* Co solute atom at the [001] symmetric tilt Σ5 (310) grain boundary in face-centred cubic Rh, on a Rh site at a distance of 2.9 Å from the grain boundary plane, 1 solute atom per 0.91 nm² of boundary: r2SCAN (remark: this method missed its lab check) dopant or impurity segregation energy, bulk Rh substitutional site as zero (negative if trapped) -0.04 eV